Simulation summary

According to SCAN+rVV10, neutral antisite Ni on the I sublattice (Ni_{I}) in LiNi2IO6 (R3) (40-atom cell, from the pure elements) (remark: doubtful: it includes the strain energy of another functional's geometry) has a defect formation energy of 0.8 eV.

According to r²SCAN, neutral antisite Ir on the Zr sublattice (Ir_{Zr}) in Zr2Ir3PtSi4 (P-4m2) (40-atom cell, from the pure elements) has a defect formation energy of 3.9 eV.

According to MS1, a neutral P-on-Al antisite in Ga3AlN2P2 (Amm2) (32-atom cell, from the pure elements) (remark: doubtful: it includes the strain energy of another functional's geometry) has a defect formation energy of 2.8 eV.

According to r²SCAN, neutral antisite Ta on the Se sublattice (Ta_{Se}) in Ta3In2Se6 (C2) (33-atom cell, from the pure elements) has a defect formation energy of 4.4 eV.

According to r²SCAN, neutral antisite Pd on the Fe sublattice (Pd_{Fe}) in Fe12PtPd3 (Im-3m) (32-atom cell, from the pure elements) has a defect formation energy of -0.4 eV.

According to GGA-PBEsol, neutral antisite In on the Pd sublattice (In_{Pd}) in ZrPdIn2 (P4/mmm) (32-atom cell, from the pure elements) has a defect formation energy of 2.1 eV.

At the r²SCAN+SOC level, a neutral Ru vacancy (V_{Ru}) in Nb2MoRu (P4/mmm) (32-atom cell, from the pure elements) (remark: doubtful: it includes the strain energy of another functional's geometry) shows a defect formation energy of 2.8 eV.

According to r²SCAN+rVV10, a neutral Ga vacancy (V_{Ga}) (site 4 of 4) in In4Ga4SSe7 (P1) (32-atom cell, from the pure elements) (remark: doubtful: it includes the strain energy of another functional's geometry) has a defect formation energy of 2.6 eV.

According to r²SCAN, a neutral Cs vacancy (V_{Cs}) in CsRbMg2Sb2 (P4mm) (24-atom cell, from the pure elements) has a defect formation energy of 2.0 eV.

According to r²SCAN+D4, a neutral In vacancy (V_{In}) in Ba3InS4Cl (I4/mcm) (36-atom cell, from the pure elements) (remark: doubtful: it includes the strain energy of another functional's geometry) has a defect formation energy of 4.8 eV.

At the PET-OMat-S (machine-learned potential) level, a neutral Cl vacancy (8-fold site) in Y2NCl3 (Pbcn) (24-atom cell, from the pure elements) shows a defect formation energy of 4.0 eV.

According to GGA-PBEsol, a neutral As vacancy (V_{As}) (site 2 of 3) in InAl7P5As3 (Cm) (32-atom cell, from the pure elements) (remark: doubtful) has a defect formation energy of 3.1 eV.

According to r²SCAN, a neutral Sb vacancy (V_{Sb}) (site 7 of 8) in Ga5Al3Sb8 (Cm) (48-atom cell, from the pure elements) (remark: doubtful) has a defect formation energy of 3.3 eV.

According to r²SCAN, a neutral Ge-on-Mo antisite in WMoGeSi3 (P4mm) (24-atom cell, from the pure elements) has a defect formation energy of 6.0 eV.

At the HSE level, a neutral In vacancy in a sheet of InNbO3 (30-atom cell, from the pure elements) (remark: doubtful: it includes the strain energy of another functional's geometry) shows a defect formation energy of 1.3 eV.

At the GAM level, a neutral Hf-on-Ir antisite (site 2 of 2) in HfMnIr2 (Pmmm) (32-atom cell, from the pure elements) (remark: doubtful: it includes the strain energy of another functional's geometry) shows a defect formation energy of 2.5 eV.

According to r²SCAN, a neutral Sb vacancy (V_{Sb}) (site 2 of 3) in In2Al2AsSb3 (Pm) (32-atom cell, from the pure elements) (remark: doubtful) has a defect formation energy of 2.3 eV.

According to SG4, a neutral W vacancy (Vac_{W}) in V11W2 (R-3m) (52-atom cell, W-rich) (remark: doubtful: it includes the strain energy of another functional's geometry) has a defect formation energy of 6.1 eV.

At the LDA level, a neutral Cu vacancy (V_{Cu}) (4-fold site) in Cu7BiO12 (Im-3) (40-atom cell, from the pure elements) (remark: doubtful: it includes the strain energy of another functional's geometry) shows a defect formation energy of 5.0 eV.

At the vdW-DF2 level, a neutral H interstitial in Ba4SeTe3 (Cmmm) (32-atom cell, from the pure elements) (remark: doubtful: it includes the strain energy of another functional's geometry) shows a defect formation energy of 1.5 eV.

At the r²SCAN level, a neutral Si vacancy (V_{Si}) in CeMo2CSi2 (P4/mmm) (24-atom cell, from the pure elements) shows a defect formation energy of 2.3 eV.

At the GGA-PBEsol level, neutral antisite Co on the Cu sublattice (Co_{Cu}) (next to 4 Co and 8 Cu) in CoAgCu6 (P4/mmm) (32-atom cell, from the pure elements) shows a defect formation energy of 0.1 eV.

At the r²SCAN level, neutral antisite Rh on the vanadium sublattice (Rh_{V}) in Hf2V3Rh (R-3m) (24-atom cell, from the pure elements) shows a defect formation energy of -1.1 eV.

At the GGA-PBEsol level, a neutral Pd vacancy in RuPdGaAl (Pmmm) (32-atom cell, from the pure elements) shows a defect formation energy of 1.5 eV.